* NiCu3(010) surface [#12], 5.0 Å slab: LDA vacuum work function 4.76 eV
* WMoSi4(110) surface [#123], 9.0 Å slab: optB88-vdW (remark: doubtful: it includes the strain energy of another functional's geometry) specific surface energy 2.31 J m⁻²
* Li2ZrTeO6 [#146], V(Te)⁰ center, 40-site supercell: SCAN net μ_spin per cell 6 Bohr magnetons, maximum atom-resolved spin moment 0.736 Bohr magnetons
* AlGaN2 [#29]: HSE06@PBE calculated electronic band gap 4.13 eV
* Fe4Co3NiAl8 [#221]: r2SCAN energy relative to the composition-weighted average of FeNiAl2 and FeCoAl2 in their Fm-3m forms -7.977 meV atom⁻¹
* Al3PAsSb [P3m1], (11-20) surface, 8.2 Å film: rSCAN calculated smallest valence-to-conduction band gap at the same k-point 1.433 eV
* MoSSe [#164], sheet, 1 ML: r2SCAN+rVV10 (remark: doubtful) electron affinity 3.70 eV
* FePS3, sheet: LAK (remark: doubtful) vacuum work function 5.05 eV